## MnAl2Te4 in P-3m1
r²SCAN+rVV10 results
formation energy: -0.5 eV/atom

## CoPd2ZrO6 in P2/m
r²SCAN+U results
formation energy: -1.6 eV/atom

## SnIrO4 in #14
r²SCAN+rVV10 results
formation energy: -1.4 eV/atom

## Sr2HfRuO6 in I4/m
DFT (r2SCAN) results
formation energy: -2.8 eV/atom

## Cu4GeSi3O12 in #25
r²SCAN+U+rVV10 results
formation energy: -2.0 eV/atom

## C36N2S5 in C2
r²SCAN+rVV10 results
formation energy: 0.1 eV/atom

## AgCu2AsS4 in #82
DFT (r2SCAN) results
formation energy: -0.2 eV/atom

## Cu3Al20Sb21 in #1
DFT (r2SCAN) results
formation energy: -0.2 eV/atom